MgCu2Ga4 (C2/m)
functional: r2SCAN
nearest neighbours (Cu–Cu): 2.49 Å
nearest neighbours (Cu–Ga): 2.54 Å
nearest neighbours (Mg–Ga): 2.89 Å

Sn₂Au₂PdSb₂ (C2/m, No. 12)
functional: r2SCAN
nearest neighbours (Pd–Sb): 2.71 Å
nearest neighbours (Au–Sb): 2.73 Å
nearest neighbours (Pd–Sn): 2.77 Å

CuBiP₂Se₆ (R3̄, No. 148)
functional: r²SCAN+rVV10
nearest neighbours (P–Se): 2.18 Å
nearest neighbours (Cu–Se): 2.35 Å
nearest neighbours (Bi–Se): 2.90 Å

Zr₄MnTe₈ (C2/m, No. 12)
functional: r²SCAN+rVV10
nearest neighbours (Mn–Te): 2.83 Å
nearest neighbours (Zr–Te): 2.87 Å

Ba2SnBi2 (Immm)
functional: r²SCAN+rVV10
nearest neighbours (Bi–Bi): 3.15 Å
nearest neighbours (Sn–Bi): 3.26 Å
nearest neighbours (Ba–Bi): 3.63 Å

NaTeBr₄ (Cccm, No. 66)
functional: r²SCAN+rVV10
nearest neighbours (Te–Br): 2.71 Å
nearest neighbours (Na–Br): 2.90 Å

HfCa₃Si₂O₉ (P2₁/c, No. 14)
functional: r2SCAN
nearest neighbours (Si–O): 1.60 Å
nearest neighbours (Hf–O): 1.99 Å
nearest neighbours (Ca–O): 2.32 Å

NiHg₂F₈ (C2/m, No. 12)
functional: r²SCAN+U+rVV10
nearest neighbours (Ni–F): 1.77 Å
nearest neighbours (Hg–F): 2.23 Å